Q: What does PET-OMat-S (machine-learned potential) give for trigonal Hf₄Pb₄C₅Ge₃ (No. 156) (remark: doubtful: it includes the strain energy of another functional's geometry)?
A: The formation enthalpy is 0.62 eV atom⁻¹.

Task: estimate the PBE+D3(BJ) result for monoclinic Sb₂S₃ (No. 12) (-3% biaxial strain in the (001) plane).
Answer: largest Sb–ligand distance in the first coordination shell 2.851 Å and strain along the (001) plane normal 4.139 %

Task: estimate the PET-MAD-S 1.6 (machine-learned potential) result for triclinic ordered Ga₀.₅Al₀.₅BN₂ (No. 1) (P1 order with 54% unlike pairs).
Answer: formation enthalpy -0.96 eV atom⁻¹

Task: estimate the DFT (LDA) result for TiO₂-II (No. 60).
Answer: largest O–ligand distance in the first coordination shell 2.055 Å

Task: estimate the DFT-PBE result for monoclinic Cu₃In₂AlO₆ (No. 12) (+3% biaxial strain in the (001) plane, other dimensions held).
Answer: calculated Eg (direct) 0.860 eV

Task: estimate the WC result for Ta3Sn (Pm-3n).
Answer: near-Fermi-level density of states (DOS, window half-width ≈ 0.2 eV) 1.127 states/eV per atom

Q: What does rVV10 give for rhombohedral In₂B₃N₃As₂ (No. 160) (at 4.5 GPa) (remark: doubtful)?
A: The near-Fermi-level density of states (DOS, window half-width ≈ 0.2 eV) is 0.174 states/eV per atom.

Task: estimate the DFT-PBE result for tetragonal TiIn (No. 123) (+1.5% uniaxial strain along [100], other dimensions held).
Answer: near-Fermi-level density of states (DOS, window half-width ≈ 0.2 eV) 0.850 states/eV per atom, Fermi velocity averaged over the Fermi surface 3.544 10⁵ m/s, energy relative to the unstrained structure 2.318 meV atom⁻¹ and uniaxial stress (tension positive) 2.444 GPa

Task: estimate the HSE06@PBE result for a sheet of Sb2OTe2 (-1.5% biaxial strain in its plane).
Answer: calculated Eg (direct) 1.473 eV

Q: What does DFT-PBE give for tetragonal ordered In₀.₅Sc₀.₅N (No. 115)?
A: The bulk modulus K is 130 GPa.

Task: estimate the AM05 result for tetragonal ordered PbS₀.₂Te₀.₈ (No. 139) (+1% biaxial strain in the (001) plane).
Answer: conduction-band effective mass 0.18 m_e

As measured, unstrained CaF2 (fluorite, Fm-3m) has an electronic permittivity of 2.06 (above 10^12 Hz).
Q: What does DFT-PBE give for cubic CaF₂ (-1.2% biaxial strain in the (001) plane)?
A: The average high-frequency dielectric constant is 2.309.